First-principles data

| crystal | symmetry | case | method | remark | result |
|---|---|---|---|---|---|
| gaseous Hguan | - | name: N,N'-diisopropyl-N'',N''-dimethylguanidine | B2GP-PLYP-D3(BJ)//ωB97X-D3(BJ) | - | VIE 7.99 eV; adiabatic ionisation potential (AIP) 7.14 eV |
| monoclinic ZrO₂, space group P21/c, with Ti substituted on 6.25% of the cation sublattice | - | ε_xx = ε_yy = -1% referred to the polar phase's (111) plane, this phase's own lowest-energy orientation, one SQS realization, Zr₃₀Ti₂O₆₄ | r²SCAN+rVV10 | the monoclinic phase is strongly distorted | mean Born charge of titanium 5.30 e; mean Born charge of zirconium 5.36 e; mean Born charge of oxygen -2.68 e |
| β-Ga₂O₃ | - | As at the O position (As(O)), charge +1, on the O site with 3 Ga at 1.84 to 1.94 Å, atom: O with 1 As at 1.94 Å and 3 Ga at 1.97 to 2.23 Å, 1.9 Å from the defect | r²SCAN ΔSCF | such values missed their lab check | O 1s XPS chemical shift vs. the equivalent site in the defect-free crystal 1.72 eV; O 1s core-level binding energy shift relative to the average over O sites in the perfect crystal 1.84 eV; O 1s initial-state CLS vs. the equivalent site in defect-free bulk 2.30 eV; core-hole screening component of the oxygen 1s XPS chemical shift vs. the same crystallographic site in the defect-free crystal -0.58 eV |
| a-GaZnO (Ga:Zn = 1:5) | - | O atom (neighbours Zn at 1.95 Å (which has 3 O), Zn at 1.96 Å (4 O), Zn at 2.10 Å (4 O), Zn at 2.17 Å (5 O); 2.36 Å from the defect) at an O vacancy (charge +1; the missing O was bonded to 1 Ga and 2 Zn; nearest metals Zn at 1.5 Å, Zn at 1.8 Å, Ga at 2.9 Å, Zn at 3.0 Å and Zn at 3.5 Å) | r2SCAN meta-GGA | a learned potential made the glass; it may ionize in a larger cell; this form is never the stable one in HSE06 | s-orbital spin population in the atom's PAW sphere 0.007 electrons; on-site p spin magnetisation within the PAW radius 0.056 electrons |
| AlN(0001), with NH2 on three in four of the top Al atoms and NH3 on the rest | - | reaction N-H* + Mo(cht)(CO)3 → N-Mo(CO)3(cht·H)* (Mo(cht)(CO)3 = tricarbonyl(cycloheptatriene)molybdenum), 1.00 nm² cell | HSE06-D3(BJ)//r²SCAN+rVV10 | r2SCAN+rVV10 missed its lab check on barriers; the polar slab has an unscreened field | transition-state energy relative to the adsorbed state 2.93 eV; apparent activation energy relative to the separated reactants 2.19 eV |
| additional Mo atom dissolved in a-SiC:H (42% H) | - | +2 charge state, Fermi level at the middle of the gap, averaged over supercells using the most stable site in each | r²SCAN+rVV10 on r²SCAN geometries | not checked against measurements; the glass is a bond-switching model | solution energy relative to bulk Mo 4.84 eV; incorporation energy relative to an isolated Mo atom -1.15 eV |
| hydrogen-free silicon oxycarbide glass with 9 atomic percent carbon (simulated as Si₄₂C₁₀O₆₄) | - | one Ne atom, single-cell bottleneck in a ring containing 6 silicon, 1 carbon and 5 oxygen atoms, center-to-nearest-atom distance 1.73 Å in the pristine glass, closest approach 2.27 Å between Ne and O | r²SCAN on r²SCAN+rVV10 geometries | not checked against measurements; the glass is a bond-switching model | permeation barrier (highest point on the lowest-barrier path through the glass, relative to the free gas) 1.23 eV; diffusion barrier (highest point on the lowest-barrier path through the glass, relative to the lowest-energy site) 1.29 eV |
| monoclinic ZrO₂, space group P21/c | - | ε_xx = ε_yy = +2% referred to the polar phase's (011) plane, this phase's own lowest-energy orientation | r2SCAN meta-GGA | not checked against measurements | mean static dielectric constant at fixed strain 22.8; static permittivity normal to the film (at fixed strain, with its long axis at about 45° to the film's normal, its twofold axis in the film's plane and the normal within its obtuse angle) 24.1; orientationally averaged ε_∞ 5.08; ε_min^S (static, smallest principal value) 20.2; middle eigenvalue of the static dielectric tensor at fixed strain 23.6; largest principal static dielectric constant at fixed strain 24.4 |
| slab model of the monoclinic Hf₀.₅Zr₀.₅O₂ (-111) surface (P21/c, free-standing, 3 cation layers) | - | Hf/Zr in alternate layers, double-sided adsorption, 4 H₂O per side, cell area 44 Å² | LDA on r²SCAN+rVV10 geometries | the same calculation in r2SCAN+rVV10 missed its lab check | specific surface energy (mean of both faces, relative to the crystal and free H2O at 0 K) -0.83 J m-2; E_ads per H₂O on the clean slab (negative if exothermic) -1.492 eV |
| amorphous TaN with one added Sn atom | - | largest-void insertion with ionic relaxation, mean of the per-site values | RPBE on r²SCAN geometries | not checked against measurements; a learned potential made the glass; the glass settled further at some sites | solution energy relative to bulk Sn 2.01 eV |
| clean Ru(0001) | - | reaction HfCp2Cl2 → Hf(C5H5)2Cl* + Cl* (HfCp2Cl2 = dichlorobis(cyclopentadienyl)hafnium) at a full inhibitor layer of acetic acid (bound by AcOH → C2H3O2* + ½ H2; 7.6 per nm²), less one molecule per cell,, 1.57 nm² supercell, gas pressure 10 Pa | transition-state theory on r²SCAN+rVV10 | not checked against measurements; an unconfirmed saddle; with estimated vibrations | Arrhenius activation energy at 250 °C, relative to the adsorbed state 1.58 eV; log10 of the prefactor of the reaction from the adsorbed state in s⁻¹ at 250 °C 11.6; decadic logarithm of the rate coefficient in s⁻¹ for reaction out of the adsorbed state at 250 °C -3.6; base-10 logarithm of the per-site forward rate in s⁻¹ at 250 °C, assuming no reverse reaction -13.5 |
| a-In–Ga–Zn–O with cation ratio In:Ga:Zn = 3:1:2 | - | O atom (bonded to 1 In, 1 Ga and 2 Zn; to 1 In, 1 Ga and 1 Zn without the defect; 3.52 Å from the defect) at interstitial H (charge +1; as a hydroxyl; nearest metals Zn at 2.4 Å, In at 2.7 Å, In at 2.7 Å, In at 2.7 Å and Ga at 3.4 Å) | LAK on r²SCAN geometries | such values missed their lab check; a learned potential made the glass | C_Q (e²qQ/h) of ¹⁷O 2.86 MHz |
| a-In–Ga–Zn–O with cation ratio In:Ga:Zn = 2:3:1 | - | O vacancy (charge +1; the missing O was bonded to 2 In and 2 Ga; nearest metals Ga at 1.9 Å, In at 2.3 Å, Ga at 2.5 Å, In at 2.8 Å and In at 3.6 Å) | r2SCAN meta-GGA | not checked against measurements; a learned potential made the glass; it may ionize in a larger cell; this form is never the stable one in HSE06 | second-moment width √M_2 of the full In, Ga and H ESR hyperfine envelope 79.8 mT; RMS field spread σ_B of the whole In, Ga and H EPR hyperfine pattern about its center of gravity (largest single-nucleus contribution excluded) 38.1 mT; spin participation ratio (as a fraction of a cell of about 170 atoms) 0.041 |
| a-In–Ga–Zn–O with cation ratio In:Ga:Zn = 5:1:3 | - | In atom (bonded to 5 O; 3.42 Å from the defect) at an O vacancy holding one H (charge +1; as H on metal; the missing O was bonded to 3 In and 1 Zn; nearest metals In at 2.0 Å, In at 2.4 Å, In at 2.5 Å, Zn at 2.9 Å and In at 3.4 Å) | HSE06 on r²SCAN geometries | such values missed their lab check, which had only other elements; a learned potential made the glass; the structure isn't a minimum in HSE06 | nuclear quadrupole interaction constant C_Q(¹¹⁵In) 241 MHz |
| gas-phase dissociative ionization e⁻ + AlCp → Al⁺ + Cp + 2 e⁻ | - | - | B2GP-PLYP-D3(BJ)//ωB97X-D3(BJ) | not checked against measurements | minimum energy thermochemically required for the reaction at 0 K 9.89 eV |
| AuLuSi | P-6m2, no. 187 | r2SCAN lattice parameters and atomic positions | HSE06 + Boltzmann transport with a constant relaxation time | the same calculation in r2SCAN missed its lab check on Hall coefficients for a constant mean free path; the mean Hall coefficient's sign depends on the scattering that is assumed | ordinary low-field Hall coefficient R_H for B ∥ a at 295 K (negative for electrons) 41.9 ×10⁻¹⁰ m³/C; ordinary part of the weak-field Hall coefficient at 295 K for H//c (R_H < 0 if electron-like) 112 ×10⁻¹⁰ m³/C; direction-averaged initial slope dρ_H/dB of the ordinary Hall resistivity at 295 K (negative if electron-like) 65.3 ×10⁻¹⁰ m³/C |
| A-La₂O₃ | - | Mn at the La position (Mn(La)), spin magnetic moments of 4 and 5 μB in charge states 0 and -1, respectively | HSE06 hybrid DFT | a lower electronic state was found; such values missed their lab check | relaxation energy in charge state 0, from the equilibrium geometry of charge state -1 1.90 eV; relaxation energy in charge state -1, from the equilibrium geometry of charge state 0 2.49 eV |
| monoclinic (P21/c) ZrO₂ where Ga occupies 6.25% of the cation sites and F occupies 3.12% of the anion sites | - | fully relaxed Zr₃₀Ga₂O₆₂F₂ supercell, one special quasi-random structure | HSE06 hybrid DFT | not checked against measurements | orientationally averaged ε_∞ 4.42 |
| gaseous PtF4 | - | - | ωB97M-V//PBE0-D3(BJ) | spin-orbit coupling is treated only roughly | energy of the broken-symmetry singlet relative to the triplet 26.3 kJ mol⁻¹ |
| gaseous Ti(NH2)(NMe2)2⁻ | - | triplet, anion of: amidobis(dimethylamido)titanium | r²SCAN-D4//ωB97X-D3(BJ) | the singlet is spin-contaminated, so the true gap may differ much; a ground state's spin is unsure; the ion is at best metastable | electronic energy of the singlet state with respect to the triplet state 0.06 eV |
| amorphous In-Ga oxide (In:Ga = 1:1) | - | In atom (bonded to 5 O and 1 H; to 5 O without the defect; 2.13 Å from the defect) at an O vacancy holding two H (charge 0; as two H on metals; the missing O was bonded to 1 In and 2 Ga; nearest metals Ga at 1.9 Å, Ga at 2.0 Å, In at 2.2 Å, In at 3.2 Å and Ga at 3.2 Å) | LAK on r²SCAN geometries | such values missed their lab check, which had only other elements; a learned potential made the glass | nuclear quadrupole interaction constant C_Q(¹¹⁵In) -152 MHz |
| gas-phase reaction HfCpCl3 → HfCl3 + Cp | - | - | PBE0-D3(BJ) | - | shortest Hf–C bond distance to the departing ligand in the reactant 2.472 Å; longest Hf-C contact to the leaving ligand before dissociation, in the reactant 2.480 Å; total Mayer-Wiberg bond order to the leaving ligand 1.27; Bader charge of the leaving ligand in the reactant -0.43 e; electronic dissociation energy to unrelaxed fragments 503 kJ mol⁻¹ |
| SiH₃N(CH₃)₂ adsorbate on the Ni/Si-terminated NiSi(111) facet | - | - | detailed balance with unit sticking on optB88-vdW//rev-vdW-DF2 | the same calculation in rev-vdW-DF2 missed its lab check on binding energies; some starts fell apart, so it may be short-lived | lg(k_des/s⁻¹) at T = 200 °C 6.0; lg(k_des/s⁻¹) at T = 300 °C 8.0; lg(k_des/s⁻¹) at T = 400 °C 9.5 |
| one Sn dopant at a first-layer Mo lattice site of the Mo(111) slab | - | - | rev-vdW-DF2 | this method missed its lab check on pure metals | E_f(Sn_Mo) with μ_Sn from solid α-Sn and μ_Mo from solid Mo -1.88 eV; impurity segregation energy, E(this site) − E(same site type 5.2 Å deep) -2.97 eV |